Calculated properties

Crystal; Space group; Case; Theory; Calculated minimum direct band gap [eV]
Hf3ZrO8; I-42m, No. 121; +1% isotropic strain within the (001) plane; DFT (PBEsol); 4.290